Computed values

Within MACE-MPA-0 (machine-learned potential), AlLaB2O6 (R-3) is found to have an incompressibility of 151 GPa.
ordered Mg1.5Zn0.5TiSiO6 (P1) was studied in SevenNet-l3i5+D3(BJ) (machine-learned potential), where its incompressibility equals 100 GPa.
BaGd2Se3 (P-3m1) (on the lattice of BaLa2Se3) was studied in DFT-r2SCAN, where its incompressibility equals 38 GPa.
Within MACE-MPA-0 (machine-learned potential), NiCo3Fe (Pmm2) (remark: not the ground state) is found to have an incompressibility of 171 GPa.
Within DFT-r2SCAN, Cu4IrW (F-43m) is found to have an incompressibility of 250 GPa.
Zn4Mg3Te7 (Cm) was studied in SevenNet-l3i5 (machine-learned potential), where its incompressibility equals 40 GPa.
GaNiAgTi (F-43m) was studied in DFT-r2SCAN, where its incompressibility equals 152 GPa.
Within DFT-PBEsol, MgZn2O3 (P3m1) is found to have an incompressibility of 136 GPa.
Within DFT-r2SCAN, PtCaN (P4_2/mmc) (lattice parameters set to BaPtN values) is found to have an incompressibility of 51 GPa.
Au6PtIn (I4/mmm) was studied in DFT-PBEsol, where its incompressibility equals 172 GPa.
Sn3Se2Te (P2/m) was studied in PET-OMAD-S (machine-learned potential), where its incompressibility equals 50 GPa.
ordered Si0.5Ge0.5 (P6_3mc) was studied in DFT-HSE06, where its incompressibility equals 85 GPa.
WVB4 (Pmma) was studied in DFT-r2SCAN, where its incompressibility equals 317 GPa.
When unstrained YMg (Pm-3m) is measured, the bulk modulus is 42 GPa (Voigt average from measured stiffnesses). Within BLYP, YMg (Pm-3m) (lattice parameters set to MgLa values) is found to have an incompressibility of 20 GPa.
Sr2TeI2 (P-3m1) was studied in PET-OMat-S+D3(BJ) (machine-learned potential), where its incompressibility equals 18 GPa.
Within PET-OMat-S (machine-learned potential), Ca2YFe3O8 (P4/mmm) is found to have an incompressibility of 131 GPa.
MgNi8 (I4/mmm) was studied in DFT-r2SCAN, where its incompressibility equals 178 GPa.
InRuCa (Pnma) was studied in MACE-MPA-0 (machine-learned potential), where its incompressibility equals 67 GPa.
Os9O10 (P-1) was studied in DFT-PBEsol, where its incompressibility equals 237 GPa.
Within DFT-HSE06, ordered Ga0.5Al0.5P0.75Sb0.25 (Cm) is found to have an incompressibility of 78 GPa.
AgLiNaF6 (P-31c) was studied in SevenNet-l3i5 (machine-learned potential), where its incompressibility equals 28 GPa.
GaAu2Mn (Fm-3m) (lattice parameters set to MnRh2Ga values) was studied in DFT-PBEsol, where its incompressibility equals 315 GPa.
PdMg2H4 (I4/mmm) was studied in DFT-r2SCAN, where its incompressibility equals 75 GPa.
C4H15B11Br6Ge (P-1) was studied in rVV10, where its incompressibility equals 12 GPa.